With MACE-MPA-0 (machine-learned potential), we obtain for Sn$_2$Ge$_4$Se$_3$Te$_3$ in Cm a volume of 27.8 Å^3/atom.
With PBEsol, we obtain for ScZnAlO4 in R3m (-1% biaxial strain in the (0001) plane) a volume of 10.7 Å^3/atom.
Calculations on Ti3CuAl2 in P2/m with EAM (force field) yield a lowest zone-center optical phonon frequency (negative if imaginary) of 66.36 cm^-1.
Calculations on MnPt$_2$Ni$_9$ in P4/mmm with PET-OMat-S (machine-learned potential) yield a bulk modulus of 191 GPa.
Calculations on AlB$_3$N$_2$As$_2$ in Pmm2 (on the lattice of AlB3N2P2) with rev-vdW-DF2 yield an average nearest-neighbour interatomic distance of 1.598 Å and a mean first-shell distance at the As site of 1.927 Å.
With PBEsol, we obtain for Mg$_4$SSe$_3$ in P3m1 a volume of 25.2 Å^3/atom.
With PBEsol, we obtain for HgZn3Se2Te2 in Pmm2 (+1% biaxial strain in the (001) plane) a volume of 26.7 Å^3/atom.
With PBEsol, we obtain for a 2D form of Bi$_2$Te$_2$Se (+2% biaxial strain in its plane) a theoretical lowest direct bandgap of 1.068 eV.